First-principles data

With MACE-MPA-0 (machine-learned potential), we obtain for C_{i}^{×} in MnS (manganese(II) sulfide) [I-4m2, No. 119] (under +2% of biaxial strain in the (001) plane, 32-atom cell, Mn-rich) (remark: doubtful: it relaxed to a cell whose proportions differ from the given one's by over 8%) an energy of formation of 3.49 eV. With PET-OMAD-S (machine-learned potential), we obtain for ordered NbAs0.5P0.5 [Pmm2, No. 25] a heat of formation of -0.91 eV/atom.